Simulation summary

- BeO (P6_3mc), (0001) intrinsic stacking fault with ...ABABCBCB... stacking, periodic images 50 Å apart: HSE06 on r2SCAN geometries calculated narrowing of the energy gap Eg 0.019 eV, valence band edge shift with respect to the perfect crystal 0.005 eV, E_CBM − E_CBM(perfect crystal) -0.014 eV, calculated band gap of the unfaulted crystal 9.564 eV
- InN (P6_3mc), inversion boundary (IDB* model) with (11-20) boundary plane, periodic images 30 Å apart: HSE06 on r2SCAN geometries (remark: not checked against measurements; a shift away from the gap comes only from the repetition) calculated narrowing of the energy gap Eg -0.016 eV, valence band edge shift with respect to the perfect crystal 0.003 eV, E_CBM − E_CBM(perfect crystal) 0.019 eV
- ZnS (P6_3mc), extrinsic stacking fault (ESF) on (0001), periodic images 53 Å apart: r2SCAN meta-GGA (remark: not checked against measurements; a shift away from the gap comes only from the repetition) calculated narrowing of the energy gap Eg 0.019 eV, valence band edge shift with respect to the perfect crystal -0.001 eV, E_CBM − E_CBM(perfect crystal) -0.020 eV
- SiC (F-43m), antiphase boundary on (110), after sliding sideways from the ideal structure, repeated every 30 Å: r2SCAN meta-GGA (remark: not checked against measurements; a shift away from the gap comes only from the repetition; not converged with the faults' spacing) calculated narrowing of the energy gap Eg 0.839 eV, valence band edge shift with respect to the perfect crystal 0.859 eV, E_CBM − E_CBM(perfect crystal) 0.020 eV
- ZnSe (F-43m), (111) coherent twin boundary, rotational twin, 3% compressive strain normal to the plane, including the work against the corresponding constant stress, periodic images 35 Å apart: r2SCAN meta-GGA (remark: not checked against measurements; a shift away from the gap comes only from the repetition) calculated narrowing of the energy gap Eg -0.015 eV, valence band edge shift with respect to the perfect crystal -0.006 eV, E_CBM − E_CBM(perfect crystal) 0.009 eV
- AlAs (F-43m), (110) antiphase boundary, periodic faults 30 Å apart, at +2% equibiaxial in-plane strain, after lateral sliding from ideal registry: HSE06 on r2SCAN geometries (remark: not checked against measurements) calculated narrowing of the energy gap Eg 0.494 eV, valence band edge shift with respect to the perfect crystal 0.415 eV, E_CBM − E_CBM(perfect crystal) -0.079 eV, calculated band gap of the unfaulted crystal 1.956 eV
- GaP (F-43m), (110) antiphase boundary, periodic faults 28 Å apart, at +2% equibiaxial in-plane strain, after lateral sliding from ideal registry: TASK on r2SCAN geometries (remark: not checked against measurements) calculated narrowing of the energy gap Eg 0.596 eV, valence band edge shift with respect to the perfect crystal 0.429 eV, E_CBM − E_CBM(perfect crystal) -0.167 eV
- AlN (P6_3mc), I2-type BSF on (0001), compressed by 3% perpendicular to the plane, with the work term for that constant stress included, periodic images 48 Å apart: HSE06 on r2SCAN geometries (remark: not checked against measurements) calculated narrowing of the energy gap Eg 0.839 eV, valence band edge shift with respect to the perfect crystal 0.090 eV, E_CBM − E_CBM(perfect crystal) -0.749 eV, calculated band gap of the unfaulted crystal 5.702 eV
- GaSb (F-43m), intrinsic SF on (111), compressed by 3% perpendicular to the plane, with the work term for that constant stress included, periodic images 48 Å apart: TASK on r2SCAN geometries (remark: not checked against measurements; a shift away from the gap comes only from the repetition) calculated narrowing of the energy gap Eg 0.099 eV, valence band edge shift with respect to the perfect crystal -0.008 eV, E_CBM − E_CBM(perfect crystal) -0.107 eV
- ZnTe (F-43m), intrinsic SF on (111), in-plane biaxial strain of +2% (positive = tensile), periodic array with 49 Å spacing: HSE06 on r2SCAN geometries (remark: not checked against measurements; a shift away from the gap comes only from the repetition) calculated narrowing of the energy gap Eg -0.016 eV, valence band edge shift with respect to the perfect crystal -0.008 eV, E_CBM − E_CBM(perfect crystal) 0.008 eV
- GaAs (F-43m), coherent twin boundary on (111), a rotation twin, under 3% compressive strain along the plane's normal, counting the work against that constant stress, repeated every 35 Å: r2SCAN meta-GGA (remark: not checked against measurements; a shift away from the gap comes only from the repetition) calculated narrowing of the energy gap Eg 0.043 eV, valence band edge shift with respect to the perfect crystal -0.005 eV, E_CBM − E_CBM(perfect crystal) -0.048 eV
- BN (F-43m), antiphase boundary on (110), after sliding sideways from the ideal structure, under 3% compressive strain along the plane's normal, counting the work against that constant stress, repeated every 28 Å: r2SCAN meta-GGA (remark: not checked against measurements) calculated narrowing of the energy gap Eg 1.283 eV, valence band edge shift with respect to the perfect crystal 1.237 eV, E_CBM − E_CBM(perfect crystal) -0.046 eV